Computed values

BEEF-vdW predicts that BaPdNiGa (R3m) has a volume of 23.2 Å³ per atom.